First-principles data

According to DFT (PBEsol), delta′-NNb has a resistivity times mean free path, ρλ (in the basal plane) of 24.13 10⁻¹⁶ Ω m² and a resistivity times mean free path, ρλ (along c) of 16.18 10⁻¹⁶ Ω m².